Task: estimate the HSE06 result for a neutral vacant Cu site (Vac_Cu) (next to 4 Cu and 8 Rh) in Rh₄Cu₅ intermetallic (I4/mmm) (27-atom cell).
Answer: N(E) within ~0.4 eV of EF 0.684 states/eV per atom

Q: What does r2SCAN give for the rhodium iridium germanide Rh₃IrGe₄ (Pm)?
A: The N(E) within ~0.4 eV of EF is 0.450 states/eV per atom.

Q: What does HSEsol give for an In atom occupying a Co lattice site (In_Co) in platinum cobalt oxide PtCoO₂ (R-3m) (1 in 7)?
A: The N(E) within ~0.4 eV of EF is 0.092 states/eV per atom.

Task: estimate the HISS result for NiAgAl₃ intermetallic (R3m).
Answer: N(E) within ~0.4 eV of EF 0.326 states/eV per atom